DFT results

Q: What does rev-vdW-DF2 give for layer of N adatoms on the (110) surface of CoSi$_2$ with mixed Co-Si termination (slab cell with a surface area of 1.21 nm²) (remark: not checked against measurements; the surface itself rearranges; lies above a mixture of thinner and denser layers in rev-vdW-DF2)?
A: The mean reaction energy per adsorbate for forming the adlayer from N$_2$(g), at 7.4 nm⁻² is -0.33 eV.

Task: estimate the rev-vdW-DF2 result for SiCl on Co(0001) (slab cell with a surface area of 0.85 nm²) (remark: not checked against measurements; the program warned about an electronic state).
Answer: mean energy of formation per adspecies at a surface density of 8.2 nm⁻², relative to SiH$_4$(g), HCl(g) and H$_2$(g) -2.08 eV

Q: What does optB88-vdW//rev-vdW-DF2 give for SiF on Ir(111) (slab cell with a surface area of 1.03 nm²) (remark: at best metastable in rev-vdW-DF2; lies above a mixture of thinner and denser layers in rev-vdW-DF2)?
A: The mean energy of formation per adspecies at a surface density of 13.6 nm⁻², relative to HF(g), SiH$_4$(g) and H$_2$(g) is -1.88 eV.

Task: estimate the r2SCAN+rVV10//rev-vdW-DF2 result for an adlayer of Cp on Mo/N-terminated β-Mo2N(001) (slab cell with a surface area of 1.08 nm²) (remark: not checked against measurements).
Answer: adsorbate formation energy averaged over the layer, 0.9 nm⁻², with chemical potentials set by CH$_4$(g) and H$_2$(g) 4.44 eV, adsorbate formation energy averaged over the layer, 1.9 nm⁻², with chemical potentials set by CH$_4$(g) and H$_2$(g) 4.41 eV, adsorbate formation energy averaged over the layer, 2.8 nm⁻², with chemical potentials set by CH$_4$(g) and H$_2$(g) 4.66 eV, adsorbate formation energy averaged over the layer, 3.7 nm⁻², with chemical potentials set by CH$_4$(g) and H$_2$(g) 4.86 eV and adsorbate formation energy averaged over the layer, 4.6 nm⁻², with chemical potentials set by CH$_4$(g) and H$_2$(g) 5.45 eV